Simulation summary

Within HSE06, In₄Pd₄BiSb₃ (P4̄3m, #215) is found to have an enthalpy of formation of -0.47 eV atom⁻¹. Cs₂Pt₃Se₄ (Fmmm, #69) was studied in LDA (remark: doubtful: it includes the strain energy of another functional's geometry), where its enthalpy of formation equals -0.68 eV atom⁻¹. Within r2SCAN, Mo₄CuPt₃ (Amm2, #38) is found to have a density of 14.48 g/cm³, an avg. NN distance rNN of 2.691 Å, an a of 2.714 Å, a lattice parameter b of 8.889 Å, a cell length c of 9.818 Å and a Cu-site bond length averaged over the 12 nearest neighbours of 2.737 Å. Within HISS, Rb₂ZrClI₃Br₂ (Cm, #8) (uniaxial strain ε = +2% along [001]) is found to have a calculated band-gap energy of 3.34 eV. BaSrPb₄Te₆ (C2/m, #12) (uniaxial strain ε = -3.6% along [010]) was studied in PBEsol, where its energy relative to the unstrained structure equals 5.747 meV/atom and its stress along the uniaxial loading direction (positive for tension) equals -1.413 GPa. Rb₃K₃TeS₂Se₃ (R3, #146) (uniaxial strain ε = +0.75% along [11̄00]) was studied in r2SCAN, where its energy relative to the unstrained structure equals 0.130 meV/atom and its stress along the uniaxial loading direction (positive for tension) equals 0.154 GPa. Within r2SCAN, Si₃Ge₇ (R3m, #160) (biaxial ε∥ = +2%, (0001) plane) is found to have an a of 4.038 Å, a cell length c of 48.15 Å, a density of 4.342 g/cm³, an avg. NN distance rNN of 2.427 Å, a smallest first-neighbour distance of germanium of 2.401 Å and a maximum first-shell bond length around germanium of 2.469 Å. Within mBEEF, VIrPb (F-43m) is found to have a directional harmonic mean hole mass ⟨1/mh*⟩⁻¹ of 0.825 mₑ.